{"formula": "Nb on Ir's site in amorphous Ir45Ta55", "case": "mean over sites", "xc": "DFT (r2SCAN)", "remark": "not checked against measurements; a learned potential made the glass; some hops end in hardly any well; only 1 site gave a value; sites were chosen for an easy hop of the host's atom", "barrier to jump into a neighbouring Ir vacancy [eV]": 0.15}